Formula; Space group; Functional; Result
Rh3SmB; Pm-3m, cubic; r2SCAN; "nearest-neighbour bond length d(Rh–B) 2.10 angstrom; nearest-neighbour bond length d(Sm–Rh) 2.97 angstrom"
In13Ba7; P-3m1, trigonal; r2SCAN; "nearest-neighbour In–In distance 3.01 angstrom; nearest-neighbour bond length d(Ba–In) 3.50 angstrom"
Au4Pd5Ti; C2/m, monoclinic; r2SCAN; "nearest-neighbour bond length d(Ti–Pd) 2.71 angstrom; nearest-neighbour bond length d(Pd–Au) 2.75 angstrom"
Ga3Ag4Mg; C2/m, monoclinic; r2SCAN; "nearest-neighbour bond length d(Ag–Ga) 2.85 angstrom; nearest-neighbour bond length d(Mg–Ag) 2.90 angstrom"
C34H32N2O4; P-1, triclinic; r2SCAN+rVV10; "nearest-neighbour bond length d(H–N) 1.03 angstrom; nearest-neighbour bond length d(C–H) 1.08 angstrom; nearest-neighbour bond length d(C–O) 1.25 angstrom; nearest-neighbour C–C distance 1.36 angstrom"
PaCs3F8; I4/mmm, tetragonal; r2SCAN; "nearest-neighbour bond length d(Pa–F) 2.22 angstrom; nearest-neighbour bond length d(Cs–F) 3.01 angstrom"
Sn2AgTeSe2; Cmc2_1, orthorhombic; r2SCAN+rVV10; "nearest-neighbour bond length d(Ag–Se) 2.65 angstrom; nearest-neighbour bond length d(Sn–Se) 2.67 angstrom; nearest-neighbour bond length d(Ag–Te) 2.77 angstrom"
Ca2N2Br; C2/c, monoclinic; r2SCAN; "nearest-neighbour N–N distance 1.32 angstrom; nearest-neighbour bond length d(Ca–N) 2.23 angstrom; nearest-neighbour bond length d(Ca–Br) 3.02 angstrom"
MnCa3O4; Cmmm, orthorhombic; r2SCAN+U; "nearest-neighbour bond length d(Mn–O) 2.32 angstrom; nearest-neighbour bond length d(Ca–O) 2.35 angstrom"
La5CaP6; C2/m, monoclinic; r2SCAN+rVV10; "nearest-neighbour bond length d(La–P) 2.99 angstrom; nearest-neighbour bond length d(Ca–P) 3.03 angstrom"
PtFe2Sr3O9; P-3m1, trigonal; r2SCAN+U; "nearest-neighbour bond length d(Fe–O) 1.93 angstrom; nearest-neighbour bond length d(Pt–O) 1.97 angstrom; nearest-neighbour bond length d(Sr–O) 2.76 angstrom"
Nb2N3; Pnma, orthorhombic; r2SCAN; nearest-neighbour bond length d(Nb–N) 2.07 angstrom